Compound  Case  Functional  Remark  Result
Cl substituting for Al at the Σ5 (310)[001] symmetric tilt grain boundary in L12 Al$_3$Sc  0.95 solute atoms per nm²  r2SCAN + Landauer transport  this method missed its lab check on pure metals' clean boundaries; may not be converged  excess specific resistance relative to the clean boundary -0.020 fΩ m²; area-specific resistance 1.78 fΩ m²; mean electron reflection probability 50.7 %; Landauer conductance per unit area 0.2856 ×10¹⁵ S/m²
S at the Σ5 (210)[001] symmetric tilt grain boundary in fcc Cu  substituting for Cu, 3.5 solute atoms per nm²  LAK + Landauer transport  the same calculation in r2SCAN missed its lab check on pure metals' clean boundaries  excess specific resistance relative to the clean boundary 0.54 fΩ m²; area-specific resistance 0.686 fΩ m²; mean electron reflection probability 44.2 %; Landauer conductance per unit area 0.6443 ×10¹⁵ S/m²
interstitial H at the asymmetric 70° grain boundary (10 -6 -4 1)/(8 -6 -2 -9) in hcp Ru  site ranked 36 of 112 from the most stable by a learned potential, 0.99 solute atoms per nm²  LAK + Landauer transport  the same calculation in r2SCAN missed its lab check on pure metals' clean boundaries  excess specific resistance relative to the clean boundary 0.006 fΩ m²; area-specific resistance 0.771 fΩ m²; mean electron reflection probability for incidence from the (10 $\bar{6}$ $\bar{4}$ 1) grain 52.0 %; mean electron reflection probability for incidence from the (8 $\bar{6}$ $\bar{2}$ $\bar{9}$) grain 57.8 %; Landauer conductance per unit area 0.7121 ×10¹⁵ S/m²
Mn at the Σ11 (113)[1-10] symmetric tilt grain boundary in fcc Ir  substituting for Ir, 1.17 solute atoms per nm²  LDA + Landauer transport  the same calculation in r2SCAN missed its lab check on pure metals' clean boundaries; what a magnetic solute adds depends strongly on the functional; may not be converged  excess specific resistance relative to the clean boundary 0.034 fΩ m²; area-specific resistance 0.310 fΩ m²; mean electron reflection probability 39.0 %; Landauer conductance per unit area 1.257 ×10¹⁵ S/m²
interstitial C at the asymmetric 35.4° grain boundary (1 -4 1)/(-11 -4 5) (Σ27) in fcc Rh  site ranked 67 of 129 from the most stable by a learned potential, 1.09 solute atoms per nm²  r2SCAN + Landauer transport  this method missed its lab check on pure metals' clean boundaries  excess specific resistance relative to the clean boundary 0.011 fΩ m²; area-specific resistance 0.456 fΩ m²; mean electron reflection probability for incidence from the (1 $\bar{4}$ 1) grain 52.0 %; mean electron reflection probability for incidence from the ($\bar{1}$1 $\bar{4}$ 5) grain 51.6 %; Landauer conductance per unit area 1.135 ×10¹⁵ S/m²
CsCl-type NiAl bicrystal with S-for-Ni substitution at its Σ5 (210)[001] symmetric tilt boundary  1.36 solute atoms per nm²  r2SCAN + Landauer transport  this method missed its lab check on pure metals' clean boundaries; may not be converged  excess specific resistance relative to the clean boundary 0.24 fΩ m²; area-specific resistance 1.06 fΩ m²; mean electron reflection probability 51.8 %; Landauer conductance per unit area 0.4902 ×10¹⁵ S/m²
interstitial H at the Σ9 (221)[1-10] symmetric tilt grain boundary in fluorite CoSi2  0.79 solute atoms per nm²  LAK + Landauer transport  the same calculation in r2SCAN missed its lab check on pure metals' clean boundaries; may not be converged  excess specific resistance relative to the clean boundary 0.020 fΩ m²; area-specific resistance 2.07 fΩ m²; mean electron reflection probability 62.6 %; Landauer conductance per unit area 0.3018 ×10¹⁵ S/m²
Zn substituting for Si at the (110) twin boundary in MnP-type NiSi  2.94 solute atoms per nm²  LAK + Landauer transport  the same calculation in r2SCAN missed its lab check on pure metals' clean boundaries; may not be converged  excess specific resistance relative to the clean boundary 0.24 fΩ m²; area-specific resistance 1.42 fΩ m²; mean electron reflection probability 46.0 %; Landauer conductance per unit area 0.3234 ×10¹⁵ S/m²
asymmetric Σ17 GB (1 $\bar{5}$ 5)∥($\bar{7}$ $\bar{1}$ 1) in bcc Mo, θ = 61.9°, with C on an interstitial site  site ranked 20 of 64 from the most stable by a learned potential, 0.71 solute atoms per nm²  LAK + Landauer transport  the same calculation in r2SCAN missed its lab check on pure metals' clean boundaries  excess specific resistance relative to the clean boundary 0.022 fΩ m²; area-specific resistance 1.05 fΩ m²; mean electron reflection probability for incidence from the (1 $\bar{5}$ 5) grain 53.6 %; mean electron reflection probability for incidence from the ($\bar{7}$ $\bar{1}$ 1) grain 56.3 %; Landauer conductance per unit area 0.5247 ×10¹⁵ S/m²
substitutional Ru on the Al site at the 52.2° Σ75 (3 $\bar{4}$ 0)/(2 $\bar{1}$1 10) asymmetric grain boundary in CsCl-type RuAl  lowest arrangement found, 5.99 antisite atoms per nm²  r2SCAN + Landauer transport  this method missed its lab check on pure metals' clean boundaries; includes any change in the boundary's own structure; without spin, though a magnetic state lies lower  excess specific resistance relative to the clean boundary 0.37 fΩ m²
Ti at the Σ3 (112)[1-10] symmetric tilt grain boundary in fcc Al  substituting for Al, 2.56 solute atoms per nm²  r2SCAN + Landauer transport  this method missed its lab check on pure metals' clean boundaries; the solute changed the boundary's structure; may not be converged  excess specific resistance relative to the clean boundary 0.291 fΩ m²; area-specific resistance 0.630 fΩ m²; mean electron reflection probability 47.1 %; Landauer conductance per unit area 0.7480 ×10¹⁵ S/m²
Co substituting for Cu at the (112)[1-10] symmetric tilt grain boundary in θ-CuAl2  1.21 solute atoms per nm²  PBEsol + Landauer transport  the same calculation in r2SCAN missed its lab check on pure metals' clean boundaries; may include another fault beside the boundary; a lower structure may exist; may not be converged  excess specific resistance relative to the clean boundary 0.061 fΩ m²; area-specific resistance 0.577 fΩ m²; mean electron reflection probability 37.2 %; Landauer conductance per unit area 0.6450 ×10¹⁵ S/m²
Mg in place of Ti at the (011) twin boundary in C54-phase TiSi$_2$  3.53 solute atoms per nm², with a the shortest axis and c the longest  r2SCAN + Landauer transport  this method missed its lab check on pure metals' clean boundaries; may not be converged  excess specific resistance relative to the clean boundary 1.44 fΩ m²; area-specific resistance 2.27 fΩ m²; mean electron reflection probability 58.1 %; Landauer conductance per unit area 0.2564 ×10¹⁵ S/m²